DFT results

Hf3ZrO8 (space group Amm2), neutral O vacancy (site 5 of 6), 24-atom cell, from the pure elements; DFT-PBE (remark: doubtful); E$_f$ 6.0 eV
Zr$_2$AlN MAX phase, oxygen substituting for nitrogen, substitution level 1/8; DFT-PBE; average DOS within approximately ±0.4 eV of the Fermi level 0.396 states/eV per atom
(10$\bar{1}$0)-oriented 2H-InAs surface, 11.3 Å thick; RPBE; ionisation energy 4.7 eV; vs measured: InAs (F-43m): ionisation energy = 5.3 eV (photoemission threshold)
B2 LuAu (space group Pm$\bar{3}$m), neutral lutetium vacancy defect, 32-site supercell; rSCAN; average DOS within approximately ±0.4 eV of the Fermi level 0.523 states/eV per atom
(11$\bar{2}$0)-oriented ordered In$_{0.4}$Ga$_{0.2}$Al$_{0.4}$Sb surface (space group R3m), 4.5 Å thick; DFT-PBE; γ$_{surf}$ 0.3 J m-2
romarchite (SnO), neutral hydrogen interstitial, biaxial ε$_∥$ = -0.75% on (001), 32 atoms/cell; rVV10; average DOS within approximately ±0.4 eV of the Fermi level 0.075 states/eV per atom
MoTaSe$_2$S$_2$ (space group P$\bar{6}$m2), antimony substituting for tantalum, 25% Sb-doped; r2SCAN+rVV10 (remark: doubtful: the average over energy may be far from the value at the Fermi level itself, and can even change the other way); average DOS within approximately ±0.4 eV of the Fermi level 0.261 states/eV per atom
Al3Sb2P (space group Cmc21); MACE-MPA-0 (machine-learned potential); V/N 26 Å3/atom